Within r²SCAN-L, YRhAuAg (Pmmm) (remark: doubtful) is found to have a density of states within about 0.4 eV of the Fermi level of 0.233 states/eV per atom.